Simulation summary

We ran HSE06 hybrid DFT on BaAlAuGa2 (Imm2) and found that its enthalpy of formation is -0.55 eV/atom.
When NbRuGe (P-6m2) is calculated with PET-MAD-S 1.6 (machine-learned potential), the compression modulus is 190 GPa.
When Ti2InAlC (P4/mmm) (keeping the Sc2InAlC lattice) is calculated with DFT (PBEsol), the DOS near EF (about ±0.2 eV) is 0.970 states/eV per atom, the direction-averaged ωp is 3.592 eV, the Drude plasma frequency for light polarized in the basal plane is 3.626 eV, the ωp ∥ c is 3.524 eV, the (ρλ)_avg over directions is 12.09 10⁻¹⁶ Ω m² and the basal-plane ρλ is 12.63 10⁻¹⁶ Ω m².
We ran HSE12 on Ta2SiGe (Cmmm) and found that its calculated band gap Eg is 0.00 eV.
We ran DFT (PBEsol) on LiBaSrCuO4 (Pmmm) (remark: doubtful) and found that its average electron effective mass is 1.47 m₀.
We ran DFT (PBEsol) on Rh4Sb3AsSe4 (R3) and found that its calculated band gap Eg is 0.47 eV.
We ran HSE06 hybrid DFT on BaPdRhGe2 (I-4m2) (keeping the BaCoRhGe2 lattice) and found that its calculated band gap Eg is 0.00 eV.
We ran r2SCAN meta-GGA on Zr2PtPdAl2 (P-6m2) and found that its compression modulus is 142 GPa.
We ran SCAN0 on NaLi2LaP2 (P-3m1) and found that its calculated smallest valence-to-conduction band gap at the same k-point is 2.619 eV.
We ran HSE06 hybrid DFT on β-MoB (Cmcm) (+3.6% biaxial strain in the (100) plane, other dimensions held) and found that its minimum optical phonon frequency ω_min at the Γ point (imaginary modes negative) is 173.3 cm⁻¹.
We ran M05 on Pb4CdTeSe4 (I4/m) and found that its calculated smallest valence-to-conduction band gap at the same k-point is 2.017 eV.
When CaTl2I4 (C2/m) is calculated with DFT (PBEsol), the V/N is 40.1 A^3/atom.
When MgSiF6 (R-3) is calculated with HSE06 hybrid DFT, the calculated smallest valence-to-conduction band gap at the same k-point is 10.13 eV.
When ScSn2TaO6 (Amm2) is calculated with MS1, the orientationally averaged effective hole mass (harmonic average) is 0.602 m₀.
When Sr4ZnTl (P4/mmm) is calculated with HSE06 hybrid DFT, the minimum optical phonon frequency ω_min at the Γ point (imaginary modes negative) is 32.07 cm⁻¹.
When rock-salt LaO (Fm-3m) (-3% biaxial strain in the (001) plane) is calculated with r2SCAN meta-GGA, the DOS near EF (about ±0.2 eV) is 0.474 states/eV per atom, the Fermi velocity averaged over the Fermi surface is 7.371 10⁵ m/s, the direction-averaged ωp is 6.915 eV, the Drude plasma frequency for light polarized in the basal plane is 6.976 eV, the ωp ∥ c is 6.791 eV and the (ρλ)_avg over directions is 8.477 10⁻¹⁶ Ω m².